Simulation summary

Q: What does RPA@PBEsol//r2SCAN+rVV10 give for H2O on freestanding 1L-WS2 (molecularly adsorbed at 0.72 per nm²) (remark: not checked against measurements)?
A: The adsorption energy (negative if bound) is -0.07 eV.

Q: What does transition-state theory on HSE06-D3(BJ)//r2SCAN+rVV10 give for the reaction Hf(OtBu)4 → Hf(OtBu)3* + OtBu* (Hf(OtBu)4 = tetrakis(tert-butoxo)hafnium) on amorphous WO3 with 4.1 OH per nm² (a model of tungsten's native oxide) (1.46 nm² cell, gas at 10 Pa) (remark: r2SCAN+rVV10 missed its lab check on sticking probabilities; a higher saddle may lie on the way; one patch of a glass that a learned potential made; with estimated vibrations)?
A: The log10 of the rate constant from the adsorbed state in s⁻¹ at 250 °C is 11.1.